At the r2SCAN+rVV10 level, one N2 molecule in amorphous TiSi2O6 (at one cell's lowest site, centred 3.07 Å from the nearest atom of the undisturbed glass, closest contact N to O 2.94 Å) (remark: not checked against measurements; a learned potential made the glass) shows a solution energy (from the free gas, negative if bound) of -0.31 eV and a zero-point correction to the solution energy of 0.03 eV.
According to HSE06, near-interface P vacancy in a pseudomorphic In0.5Ga0.5P/GaAs(001) heterostructure (3.5 Å into the In0.5Ga0.5P from interface 1, at a site bonded to 2 Ga + 2 In, Fermi level at the VBM of GaAs, against black P) (remark: one site in one model; includes a wider rearrangement of the stack; not checked against measurements) has a formation energy (charge -2) of 5.21 eV.
At the r2SCAN ΔSCF on r2SCAN+rVV10 geometries level, an N atom (bonded to 2 C and Ge, and to Cu of the surface) of intact adsorbed Ge(NMe2)4 on pristine Cu(111) (coverage 1.14 per nm²) (remark: not checked against measurements) shows an initial-state part of the N 1s shift (relative to N bonded to 2 C and Ge in gaseous Ge(NMe2)4, after adding the adsorbate-free surface's work function) of 2.75 eV.
At the RPBE-D3(0) on r2SCAN+rVV10 geometries level, one He atom on free-standing monolayer h-BN with a 16-atom hole (four rings, fused as in pyrene) whose 10 rim atoms each carry one H (the relaxed defect's two sides differ, and one is called the upper) (remark: r2SCAN+rVV10 missed its lab check on the few such cases measured) shows an adsorption energy (in its physisorption well on the upper side, negative if bound) of -0.038 eV.
According to r2SCAN ΔSCF, a hydroxyl's O at an O vacancy holding two H (charge +2) in amorphous In-Ga-Zn oxide (In:Ga:Zn = 5:1:3) (remark: a learned potential made the glass; without the cell's charged background, about 0.2 eV higher per unit of positive charge; some sites include a lasting rearrangement of the glass) has a core-level O 1s binding-energy shift (relative to its element's mean in the defect-free film, mean over 6 sites) of 1.40 eV, a core-level O 1s binding-energy shift (relative to its element's mean in the defect-free film, lowest of 6 sites) of 0.97 eV, a core-level O 1s binding-energy shift (relative to its element's mean in the defect-free film, highest of 6 sites) of 1.66 eV, a core-level O 1s binding-energy shift (relative to its element's mean in the defect-free film, mean over the 3 sites where it's bonded to 3 In) of 1.24 eV and a core-level O 1s binding-energy shift (relative to its element's mean in the defect-free film, mean over the 3 sites where it's bonded to 1 In and 2 Zn) of 1.55 eV.
At the LAK on r2SCAN geometries level, an O atom (bonded to 3 Ga at 1.85 to 1.87 Å) (the higher in coupling of 2 such) in amorphous ternary oxide containing indium and gallium in a mole ratio of 1 to 5 (defect-free, quenched sample 3) (remark: such values missed their lab check; a learned potential made the glass) shows a quadrupole coupling C_Q of ¹⁷O of 6.63 MHz.
At the r2SCAN with half a core hole level, an O atom (neighbours In at 2.15 Å (which has 5 O), In at 2.22 Å (6 O), In at 2.23 Å (5 O), In at 2.33 Å (6 O)) in amorphous form of In2O3 (defect-free, quenched sample 5, 1 eV broadening, energy scale calibrated to ZnO's measured peak) (remark: not checked against measurements; a learned potential made the glass) shows a peak cross-section of the O K-edge absorption (1st of 4 peaks) of 1.39 Mb, a peak cross-section of the O K-edge absorption (2nd of 4 peaks) of 1.01 Mb, a peak cross-section of the O K-edge absorption (3rd of 4 peaks) of 0.78 Mb and a peak cross-section of the O K-edge absorption (4th of 4 peaks) of 0.60 Mb.
At the r2SCAN+rVV10 level, AsH3 adsorbed on hydroxylated monoclinic HfO2(-111), with 2.3 terminal OH, 2.3 bridging OH and 2.3 H2O per nm² (coverage 0.76 per nm², intact) (remark: not checked against measurements) shows an adsorption energy (negative if bound) of -0.55 eV.
According to rev-vdW-DF2, the intralayer Se interstitial in freestanding monolayer 2H-WSe2 under 4% biaxial tensile strain (remark: the same atoms are lower as another defect; such values missed their lab check) has a transition level above valence band (+1/0) of 0.32 eV and a transition level below conduction band (+1/0) of 0.77 eV.
According to LAK on r2SCAN geometries, an In atom (bonded to 5 O; to 6 O without the defect; 2.56 Å from the defect) at an O vacancy (charge +2; the missing O was bonded to 3 In and 1 Ga; nearest metals In at 1.9 Å, In at 2.2 Å, Ga at 2.4 Å, In at 2.6 Å and In at 3.3 Å) in amorphous In-Ga oxide (In:Ga = 3:1) (remark: such values missed their lab check, which had only other elements; a learned potential made the glass; the sign means little, as η is near 1) has a quadrupole coupling C_Q of ¹¹⁵In of 166 MHz.
According to PBEsol, interphase-boundary diffusion of B along the coincidence-matched Rh(111)/Ti(0001) interface (matched at 16:13 surface cells, rotated by 13.9°, Ti strained by 1.6% and 1.6%) (remark: the same calculation in r2SCAN missed its lab check; an idealized interface) has a migration barrier of the interstitial B (along [-101]) of 1.53 eV and a migration barrier of the interstitial B (along [1-21]) of 1.53 eV.
According to ωB97M-V/SMD//B3LYP-D4, the second intermediate in the aqueous cleavage of the Si-O bond of Si-OH at a bridgehead of the cage Si(OSiH2O)3SiH (a cluster model of SiO2) by H3PO4 (3 further explicit waters, etchant at 1 mol/L, associative path; at this point: adduct) has a Si-O Wiberg bond order (bond to the leaving group) of 0.36, an intrinsic atomic orbital charge on the central Si of 1.88 e and an intrinsic atomic orbital charge on the leaving O of -0.69 e.